Q: What does r2SCAN+rVV10 give for P-3m1 Zr5Te6(11-20) on P63/mmc AuSn(10-11)?
A: The ideal work of separation is 1.56 J m-2, the minimum distance across the interface d_min is 2.73 Å and the Φ(Zr5Te6) − Φ(AuSn) is -0.94 eV.